DFT results

orthorhombic Rh₂ZrGe (space group Cmcm) | DFT (r2SCAN) | ε2^inter(0.5 eV) 30 | ε2^inter(0.75 eV) 26 | ε2^inter(1 eV) 24 | ε2^inter(1.25 eV) 25 | ε2^inter(1.5 eV) 24 | ε2^inter(2 eV) 19
PtAg2Zn5 (space group I4/mmm) | DFT (r2SCAN) | ε2^inter(0.5 eV) 121 | ε2^inter(0.75 eV) 44 | ε2^inter(1 eV) 22 | ε2^inter(1.25 eV) 13 | ε2^inter(1.5 eV) 9.6 | ε2^inter(2 eV) 11
orthorhombic Ti₂TaSn (space group Cmcm) | DFT (r2SCAN) | ε2^inter(0.5 eV) 67 | ε2^inter(0.75 eV) 46 | ε2^inter(1 eV) 32 | ε2^inter(1.25 eV) 30 | ε2^inter(1.5 eV) 26 | ε2^inter(2 eV) 20
orthorhombic ZrTaRu (space group Cmcm) | DFT (r2SCAN) | ε2^inter(0.5 eV) 27 | ε2^inter(0.75 eV) 35 | ε2^inter(1 eV) 34 | ε2^inter(1.25 eV) 31 | ε2^inter(1.5 eV) 31 | ε2^inter(2 eV) 36
hexagonal Hf₃Zr₃IrSb₂ (space group P6̄2m) | DFT (r2SCAN) | ε2^inter(0.5 eV) 45 | ε2^inter(0.75 eV) 36 | ε2^inter(1 eV) 26 | ε2^inter(1.25 eV) 27 | ε2^inter(1.5 eV) 27 | ε2^inter(2 eV) 22
rhombohedral SrAg₃Ga₃ (space group R3̄m) | DFT (r2SCAN) | ε2^inter(0.5 eV) 108 | ε2^inter(0.75 eV) 60 | ε2^inter(1 eV) 56 | ε2^inter(1.25 eV) 41 | ε2^inter(1.5 eV) 33 | ε2^inter(2 eV) 23
Y4Ag2InAl (space group R-3m) | DFT (r2SCAN) | ε2^inter(0.5 eV) 50 | ε2^inter(0.75 eV) 37 | ε2^inter(1 eV) 18 | ε2^inter(1.25 eV) 25 | ε2^inter(1.5 eV) 22 | ε2^inter(2 eV) 14
tetragonal MgPd₆Cu₂ (space group P4₂/mnm) | DFT (r2SCAN) | ε2^inter(3 eV) 9.8 | ε2^inter(5 eV) 5.6
tetragonal Y₂Ru₅GeSi₂ (space group P4/mbm) | DFT (r2SCAN) | ε2^inter(0.5 eV) 34 | ε2^inter(0.75 eV) 14 | ε2^inter(1 eV) 8.0 | ε2^inter(1.25 eV) 12 | ε2^inter(1.5 eV) 17 | ε2^inter(2 eV) 16
hexagonal SrPd₃AuIn (space group P6̄m2) | DFT (r2SCAN) | ε2^inter(0.5 eV) 64 | ε2^inter(0.75 eV) 22 | ε2^inter(1 eV) 19 | ε2^inter(1.25 eV) 23 | ε2^inter(1.5 eV) 21 | ε2^inter(2 eV) 15
monoclinic CaWB₃ (space group P2₁/m) | DFT (r2SCAN) | ε2^inter(0.5 eV) 38 | ε2^inter(0.75 eV) 39 | ε2^inter(1 eV) 27 | ε2^inter(1.25 eV) 18 | ε2^inter(1.5 eV) 19 | ε2^inter(2 eV) 18
Hf2PdAl8 (space group P4/mmm) | DFT (r2SCAN) | ε2^inter(3 eV) 19 | ε2^inter(5 eV) 11
orthorhombic VW₆Cr (space group Cmmm) | DFT (r2SCAN) | ε2^inter(0.5 eV) 40 | ε2^inter(0.75 eV) 34 | ε2^inter(1 eV) 40 | ε2^inter(1.25 eV) 39 | ε2^inter(1.5 eV) 33 | ε2^inter(2 eV) 26
orthorhombic Y₃MgCu₃ (space group Cmcm) | DFT (r2SCAN) | ε2^inter(0.5 eV) 90 | ε2^inter(0.75 eV) 56 | ε2^inter(1 eV) 40 | ε2^inter(1.25 eV) 30 | ε2^inter(1.5 eV) 21 | ε2^inter(2 eV) 11
trigonal Hf₄Bi₂AsP (space group P3̄m1) | DFT (r2SCAN) | ε2^inter(3 eV) 20 | ε2^inter(5 eV) 9.8
orthorhombic HfIrCu (space group Cmcm) | DFT (r2SCAN) | ε2^inter(3 eV) 14 | ε2^inter(5 eV) 9.3
Ta5GaSn2 (space group I4/mcm) | DFT (r2SCAN) | ε2^inter(0.5 eV) 55 | ε2^inter(0.75 eV) 39 | ε2^inter(1 eV) 32 | ε2^inter(1.25 eV) 28 | ε2^inter(1.5 eV) 24 | ε2^inter(2 eV) 22
cubic NaPd₆InO₈ (space group Pm3̄) | DFT (r2SCAN) | ε2^inter(0.5 eV) 13 | ε2^inter(0.75 eV) 6.8 | ε2^inter(1 eV) 6.9 | ε2^inter(1.25 eV) 12 | ε2^inter(1.5 eV) 9.9 | ε2^inter(2 eV) 11
orthorhombic ScNb₃Ru₄ (space group Pmmm) | DFT (r2SCAN) | ε2^inter(0.5 eV) 71 | ε2^inter(0.75 eV) 40 | ε2^inter(1 eV) 32 | ε2^inter(1.25 eV) 27 | ε2^inter(1.5 eV) 24 | ε2^inter(2 eV) 29
trigonal La₂Pd₆Sn (space group P3̄m1) | DFT (r2SCAN) | ε2^inter(0.5 eV) 71 | ε2^inter(0.75 eV) 30 | ε2^inter(1 eV) 21 | ε2^inter(1.25 eV) 20 | ε2^inter(1.5 eV) 19 | ε2^inter(2 eV) 21
tetragonal LaScTiIr₂ (space group I4̄m2) | DFT (r2SCAN) | ε2^inter(0.5 eV) 88 | ε2^inter(0.75 eV) 43 | ε2^inter(1 eV) 29 | ε2^inter(1.25 eV) 23 | ε2^inter(1.5 eV) 26 | ε2^inter(2 eV) 16
orthorhombic Sr₂SnN₂ (space group Cmce) | DFT (r2SCAN) | ε2^inter(3 eV) 6.7 | ε2^inter(5 eV) 6.2
monoclinic Hf₂ZnGe (space group P2₁/m) | DFT (r2SCAN) | ε2^inter(0.5 eV) 29 | ε2^inter(0.75 eV) 24 | ε2^inter(1 eV) 20 | ε2^inter(1.25 eV) 19 | ε2^inter(1.5 eV) 15 | ε2^inter(2 eV) 14
monoclinic Hf₄CO (space group P2₁/c) | DFT (r2SCAN) | ε2^inter(3 eV) 10 | ε2^inter(5 eV) 7.7